First-principles data

water-induced Ge–F scission in Ge(OH)3-F under aqueous conditions, 3 additional explicit water molecules, pure water, associative mechanism / ωB97M-V/SMD//B3LYP-D4 (remark: this method missed its lab check; in ωB97M-V/SMD it lies below a neighboring minimum, so is no barrier from that side) / G_rel of the 2nd TS (H transfer, 25 °C, reference: reactants at infinite separation): 11.4 kJ/mol
Zn-Ti co-doped wurtzite AlN with 8.33% Zn and 8.33% Ti on the cation sites, (0001) film, biaxial strain ε = +3%, one quasi-random cation arrangement in an Al40Zn4Ti4N48 cell / DFT (LDA) (remark: the same calculation in r2SCAN+rVV10 missed its lab check) / ε∞ perpendicular to c: 5.14 / electronic contribution-only relative permittivity ε∞,33, 3 ∥ c: 5.59
free-standing 2H-WSe2 monolayer with an adsorbed K atom / DFT-HSE06 (remark: depends on the cell's size; not checked against measurements) / binding energy of the free neutral atom to the sheet (positive if bound): 0.90 eV
dissociative electron ionisation of an isolated SO2Br molecule giving neutral SOBr, O⁺ and 2 outgoing electrons / B2GP-PLYP-D3(BJ)//ωB97X-D3(BJ) (remark: not checked against measurements) / thermodynamic threshold energy at 0 K: 17.30 eV
V_O defect in amorphous InGaZnO4 with a low density of 5.24 g/cm³ / HSE06 (relaxed in HSE06) (remark: a learned potential made the glass; not checked against measurements) / standard deviation among samples of the long-range migration barrier measured from the deepest site, charge +2: 0.24 eV
clean (001)-oriented C54 TiSi2 surface, surface Ti atom (bonded to 4 Si, and to 2 O and Ru of the adsorbate; level with the adsorbate-free surface's top heavy atom) beside reacted RuO4 (split into O3Ru (on Si and Ti) and O (on Si and Ti)), surface coverage 0.64 nm⁻² / r2SCAN on r2SCAN+rVV10 geometries (remark: the thin slab distorts; the surface is metastable, as it has a lower form; other products may be lower) / initial-state Bader charge of Ti (no core hole): 1.51 e / final-state Bader charge of Ti, including the core-hole charge: 1.10 e
a single Ru adatom on α-cristobalite SiO2(101) with 4.9 single silanols per nm², unreacted with the surface / rev-vdW-DF2 (remark: the same calculation in r2SCAN+rVV10 missed its lab check; may include a change of the surface itself; rests on an intact structure that is metastable against reacting with the surface) / E_bind vs. free atom (> 0 if bound): 0.87 eV
amorphous HfF4, ligand transfer F* + HCl → Cl* + HF, which hands Cl to a top Hf atom (originally bonded to 6 F), cell area 1.39 nm² / rev-vdW-DF2//r2SCAN+rVV10 (remark: not checked against measurements; one site of one small amorphous model) / reactant adsorption energy before reaction (negative means binding): -0.42 eV / reaction energy at infinite separation of both reactants and products: 0.21 eV / ΔE_rxn (separated reactants → adsorbed products, before desorption): -0.22 eV / desorption energy of the product molecule: 0.43 eV
bare Mo(110) slab, F atom (bonded to 3 Mo of the surface; one of 6 alike) of reacted SF6 (split into S (on Mo) and 6 × F (on Mo)), surface coverage 0.89 nm⁻² / r2SCAN ΔSCF on r2SCAN+rVV10 geometries (remark: not checked against measurements; other products may be lower) / F 1s binding energy shift relative to F bonded to S in gas-phase SF6 (work function of the adsorbate-free surface added): -5.58 eV / initial-state term of ΔEB(F 1s) relative to F attached to S in SF6 gas, after adding the work function Φ of the adsorbate-free surface: -1.40 eV / core-hole screening part of the F 1s CLS relative to F bonded to S in an isolated SF6 molecule, with the pre-adsorption surface work function added to the binding energy: -4.18 eV
amorphous HfO2 with 6.7 OH per nm², reaction [C11H19O2]* + HfCp(NMe2)3 → NMe2* + [C11H19O2]Hf(C5H5)(NMe2)2* (HfCp(NMe2)3 = (cyclopentadienyl)tris(dimethylamido)hafnium) at a full inhibitor layer of 2,2,6,6-tetramethyl-3,5-heptanedione (enol) (bound by Hthd + OH* → C11H19O2* + H2O; 1.7 per nm²), 1.19 nm² cell, gas at 10 Pa / transition-state theory on ωB97M-V//r2SCAN+rVV10 (remark: not checked against measurements; from a constrained structure, not a true saddle; one patch of a glass that a learned potential made; the final products' energy is unknown; with estimated vibrations) / log10 of the net rate per site in s⁻¹ at 150 °C, for this reaction in the absence of competing ones: -48.0 / log10 of the net rate per site in s⁻¹ at 250 °C, for this reaction in the absence of competing ones: -40.2 / log10 of the net rate per site in s⁻¹ at 350 °C, for this reaction in the absence of competing ones: -34.9
wurtzite ZnO with Li on 4.17% of the cation sites and Al on 4.17% of the cation sites, stress-free, one quasi-random Zn44Li2Al2O48 cell / r2SCAN+rVV10 / effective coordination number of oxygen: 3.9 / average bond distance of O to its bonded neighbors: 1.953 Å
native copper oxide modeled as Cu2O(100) with 5.6 bridging OH nm⁻², reaction O-H* + Mo(NtBu)2(NMe2)2 → O-Mo(NtBu)2(NMe2)* + HNMe2 (Mo(NtBu)2(NMe2)2 = bis(tert-butylimido)bis(dimethylamido)molybdenum), supercell area of 1.43 nm² / optB88-vdW//r2SCAN+rVV10 (remark: not checked against measurements) / reaction energy before product desorption, relative to the separated reactants: -1.99 eV / reaction energy including product desorption, relative to the separated reactants: -1.52 eV / desorption energy E_des of the gas-phase product: 0.47 eV
amorphous In-Ga-Zn oxide (In:Ga:Zn = 10:1:1), hydroxyl's O at interstitial H (charge +1) / LAK ΔSCF on r2SCAN geometries (remark: a learned potential made the glass; some sites aren't minima in HSE06; some sites include a lasting rearrangement of the glass) / intersite spread in the chemical shift of the O 1s photoelectron binding energy (1σ, 15 sites): 0.47 eV
ZnEt2 adsorbed on bare hexagonal La2O3(0001), intact molecule, surface coverage 0.83 nm^-2 / r2SCAN+rVV10 / shortest bond from adsorbate C to surface La: 3.22 Å / shortest bond from adsorbate H to surface La: 2.67 Å / shortest bond from adsorbate Zn to surface O: 2.07 Å / largest change in d(Zn–C) from the free to the adsorbed molecule: 0.051 Å
W(110) (clean surface), reaction Hf(NMe2)4 → C8H23HfN4* + H* (by C-H scission; Hf(NMe2)4 = tetrakis(dimethylamido)hafnium) at a full inhibitor layer of trimethylamine (bound by NMe3 → C3H8N* + ½ H2; 3.4 per nm²), supercell area of 1.48 nm² / optB88-vdW//r2SCAN+rVV10 (remark: not checked against measurements; the inhibitors move aside, over an unknown barrier) / reaction energy before product desorption, relative to the separated reactants: 0.14 eV
porous organosilica glass (SiCOH) with Me/Si = 2/3 (simulation cell: Si27C18O45H54), reaction Si-CH3 + HF → Si-F + CH4 of one molecule with one Si-CH3 bond, one bond selected for low E_product, r = 1.84 Å, θ(Si–C–X) = 109°/111°/113°, nearest neighbors of attacked Si: 3 O and 1 C, of leaving C: 3 H and 1 Si / r2SCAN+rVV10 (remark: this method missed its lab check on reaction energies; the glass is a bond-switching model) / final-state energy relative to the free reactant molecule and pristine glass (by-product in the gas phase, negative if exoergic): -1.70 eV
the gas-phase ion-pair formation e⁻ + C2H5Br → CH2BrCH2⁺ (rearranged) + H⁻ + e⁻, parent molecule: bromoethane / PBE0-D3(BJ)//ωB97X-D3(BJ) (remark: not checked against measurements) / thermodynamic threshold energy at 0 K: 11.13 eV
the gas-phase reaction BiMe3 + H2O → BiMe2(OH) + CH4 / transition-state theory on r2SCAN-D4//PBE0-D3(BJ) (remark: not checked against measurements; the barrier from the reactants' complex may be much higher) / log10(k_obs/s⁻¹) under pseudo-first-order conditions, 100 Pa co-reactant, 200 °C: -11.8 / log10(k_obs/s⁻¹) under pseudo-first-order conditions, 100 Pa co-reactant, 300 °C: -9.2 / log10(k_obs/s⁻¹) under pseudo-first-order conditions, 100 Pa co-reactant, 400 °C: -7.3
gas-phase reaction PdCp2 + H2O → PdCp(OH) + CpH / PBE0-D3(BJ) (remark: not checked against measurements; the saddle lies below the separated products; a ground state's spin is unsure; the barrier from the reactants' complex may be much higher) / Δ‡H (one step, 298 K, from separated reactants): 109.0 kJ/mol / activation entropy at 298 K and 1 bar for a single step, relative to separated reactants: -134 J/(mol K)
amorphous Si4O5N2, one CO2 molecule / rev-vdW-DF2 on r2SCAN+rVV10 geometries (remark: not checked against measurements; a learned potential made the glass; for the intact gas, which may also react with the glass) / energy barrier for permeation from the gas phase to the highest saddle point on the most favourable path through the glass, median across 5 simulation cells: 1.54 eV / median diffusion activation energy ED (5 cells, maximum along the most favourable pathway through the glass, measured from the most stable site): 1.96 eV
transition state of the gas-phase ligand exchange MoH2Cp2 + AlCl3 → MoHCp2Cl + AlHCl2, on the singlet potential energy surface / ωB97X-D3(BJ) / r_Al–H (forming bond): 1.59 Å / Mayer bond order (MBO) of the Al–H bond being formed: 0.74
MoN (space group Pnma), Ti migration by the interstitial mechanism, axes b < c < a / PBEsol on r2SCAN geometries (remark: not checked against measurements; the perfect host can distort, which makes this less sure) / migration barrier Em (∥ [100]): 1.45 eV / 3D migration barrier: 2.36 eV / E_sol of Ti at the highest saddle point (μ_Ti = E_bulk): 7.03 eV
Pca2_1 ZrO2 (101) slab in vacuum (8 cation layers), P ∥ c, OH⁻(ads) on the P+ face and H⁺(ads) on the P− face, 2 of each per 37 Å² cell / PBEsol on r2SCAN+rVV10 geometries (remark: not checked against measurements; it may have no barrier to the lower form; sensitive to the arrangement of H; only metastable) / E_vac(P+ face) − E_vac(P− face): 0.15 eV
the gas-phase dissociative ionization e⁻ + RuHCl → RuH⁺ + Cl + 2 e⁻ / CCSD(T)//ωB97X-D3(BJ) (remark: not checked against measurements; a ground state's spin is unsure) / thermodynamic threshold energy at 0 K: 11.69 eV
gaseous Ti(SH)⁻, anion of: (sulfanyl)titanium / ωB97M-V//ωB97X-D3(BJ) / spin multiplicity of the ground state: 3
the reaction NH3* → NH2* + H* on Ni/Si-terminated NiSi(010) (axes b < a < c) / optB88-vdW//rev-vdW-DF2 (remark: the same calculation in rev-vdW-DF2 missed its lab check) / activation barrier relative to the adsorbed reactant: 0.61 eV / TS energy vs. gas-phase reactant: -0.47 eV
gas-phase reaction W((CH3)3CN)2(N(CH3)2)2 → W((CH3)3CN)2(N(CH3)2) + N(CH3)2 / ωB97M-V//PBE0-D3(BJ) (remark: not checked against measurements) / ΔrH(298 K): 344.6 kJ/mol
w-AlN(0001) parallel-plate capacitor (IrAl(110) plates, shorted, V = 0), 8 cation planes thick, CsCl-type IrAl strained to fit the film, abrupt single-domain model, polarized from bottom to top, with one N moved from the film's outermost layer into the electrode at the bottom interface, one per 83 Å², neutral cell / LDA on r2SCAN+rVV10 geometries (remark: not checked against measurements; the electrode is strained by up to 5.8%; an electrode reconstructed) / N transfer energy from the film into the electrode: 3.05 eV
gas-phase DEA reaction VO2F + e⁻ → VO2 + F⁻ / B2GP-PLYP-D3(BJ)//ωB97X-D3(BJ) (remark: not checked against measurements) / thermodynamic threshold energy at 0 K: 2.75 eV
the reaction COH* → CO* + H* on N-terminated ε-TaN(10-11) / RPBE//rev-vdW-DF2 (remark: not checked against measurements) / reaction energy with each species adsorbed separately: -0.79 eV
isolated neutral Mo–Te diatomic system, for the lowest-energy unrestricted determinant found / scalar-relativistic r2SCAN / number of unpaired electrons (nα − nβ) at r = 1.8 Å: 4 / number of unpaired electrons (nα − nβ) at r = 2 Å: 4 / number of unpaired electrons (nα − nβ) at r = 2.2 Å: 4
β-Ga2O3 (space group C2/m), Zn on Ga's site, tetrahedral Ga site, charge -1, no free-carrier scattering, 1e20 defects/cm³ / HSE06 (partly with r2SCAN force constants) + T-matrix and Boltzmann transport (remark: the same calculation in r2SCAN missed its lab check on dopants that give free carriers) / mean phonon-defect scattering rate at 1.5 THz (mass perturbation only): 0.0016 ns⁻¹ / mean phonon-defect scattering rate at 2 THz (mass perturbation only): 0.0065 ns⁻¹ / mean phonon-defect scattering rate at 3 THz (mass perturbation only): 0.037 ns⁻¹ / mean phonon-defect scattering rate at 4 THz (mass perturbation only): 0.24 ns⁻¹ / mean phonon-defect scattering rate at 6 THz (mass perturbation only): 0.50 ns⁻¹